First-principles data

At the r2SCAN and r2SCAN+rVV10 level, Bi2SeS2 (space group Immm) (remark: has imaginary modes) shows an electronic contribution to the dielectric constant of 14.7, an optical index n of 3.83, a Δn of 0.538, a reflectance R (hν < Eg) of 0.344, an electronic part of the polarisability (αel) of 28.8 Å³ per formula unit and a highest polar LO phonon frequency of 263 cm^-1.

According to r2SCAN, ErCuW2O8 (space group P-1) has an electronic contribution to the dielectric constant of 5.15, an ionic dielectric constant of 12.8, an optical index n of 2.27, a Δn of 0.367, a reflectance R (hν < Eg) of 0.151 and an electronic part of the polarisability (αel) of 21.0 Å³ per formula unit.